When orthorhombic Ta2BC (space group Cmcm, orthorhombic) is calculated with r2SCAN, the modulus of rigidity is 180 GPa and the elastic modulus is 449 GPa.
When rhombohedral Al5PdCu4O10 (space group R-3m, rhombohedral) is calculated with r2SCAN, the modulus of rigidity is 90 GPa and the elastic modulus is 234 GPa.
When cubic Sn7Fe3 (space group Im-3m, cubic) is calculated with r2SCAN, the modulus of rigidity is 27 GPa and the elastic modulus is 69 GPa.
We ran r2SCAN on tetragonal Fe4Nb4TaP4 (space group I4/m, tetragonal) and found that its modulus of rigidity is 89 GPa and its elastic modulus is 233 GPa.
We ran r2SCAN+rVV10 on rhombohedral Y2LiO2N (space group R3m, rhombohedral) and found that its modulus of rigidity is 49 GPa and its elastic modulus is 129 GPa.
When tetragonal ordered Cs2Te0.5S0.5 (space group P4/mmm, tetragonal) is calculated with r2SCAN, the modulus of rigidity is 5 GPa and the elastic modulus is 13 GPa.
We ran r2SCAN on Ba4Zn3Fe2Si3O16 (space group P1) and found that its modulus of rigidity is 35 GPa and its elastic modulus is 91 GPa.
When rhombohedral As9F (space group R3, rhombohedral) is calculated with r2SCAN+rVV10, the modulus of rigidity is 11 GPa and the elastic modulus is 25 GPa.
When ilmenite cobalt metatitanate is calculated with r2SCAN+U, the modulus of rigidity is 77 GPa and the elastic modulus is 204 GPa.
We ran r2SCAN+rVV10 on trigonal IrAl2O6 (space group P-31m, trigonal) and found that its modulus of rigidity is 48 GPa and its elastic modulus is 119 GPa.
When AgZrNS (space group Pmn21) is calculated with r2SCAN, the modulus of rigidity is 45 GPa and the elastic modulus is 118 GPa.
We ran r2SCAN on hexagonal Pb3Zr8MgC6 (space group P6_3/mcm, hexagonal) and found that its modulus of rigidity is 87 GPa and its elastic modulus is 216 GPa.
We ran r2SCAN on orthorhombic NiCo3Cr6Si2C2 (space group Pmm2, orthorhombic) and found that its modulus of rigidity is 90 GPa and its elastic modulus is 227 GPa.
When triclinic ordered GeSe0.75S0.25 (space group P-1, triclinic) is calculated with r2SCAN+rVV10, the modulus of rigidity is 21 GPa and the elastic modulus is 51 GPa.
When tetragonal Ga2CoFe (space group P4/mmm, tetragonal) is calculated with r2SCAN, the modulus of rigidity is 46 GPa and the elastic modulus is 127 GPa.
When monoclinic AuHgTe2 (space group C2/m, monoclinic) is calculated with r2SCAN+rVV10, the modulus of rigidity is 19 GPa and the elastic modulus is 47 GPa.